Computed values

Task: estimate the transition-state theory on RPBE//r2SCAN+rVV10 result for the etch step (*O)3Si(OH) + HF(g) + HF(g) → (*O)2SiF(OH) + *OH + HF(g) (HF breaking the Si-O back bond, with a second HF as the proton's relay) on α-SiO2 (quartz) (10-10) with 7.6 vicinal Si–OH per nm² (1.31 nm² cell) (remark: r2SCAN+rVV10 missed its lab check on barriers; the products lie above the transition state; this method's largest rise lies between other states).
Answer: log10(k/s⁻¹) for barrier crossing from the adsorbed state at 25 °C -26.4, log10(k/s⁻¹) for barrier crossing from the adsorbed state at 250 °C -10.1 and log10(k/s⁻¹) for barrier crossing from the adsorbed state at 600 °C -1.5